Calculated properties

Q: What does r2SCAN give for herderite (BeCaFO₄P)?
A: The calculated electronic band gap is 6.93 eV.

Q: What does HSE06 give for monoclinic Cs₂F₇KSn₂ (C2/m)?
A: The calculated electronic band gap is 4.27 eV.